Simulation summary

When ordered RbTe₀.₇₅Se₀.₂₅ (Pm) (-3% isotropic strain within the (001) plane) is calculated with DFT-PBEsol, the harmonic average of the effective mass of holes over crystal directions is 0.547 mₑ, the strain energy Es is 6.969 meV/atom and the average in-plane stress (σxx + σyy)/2 (tensile > 0) is -1.086 GPa.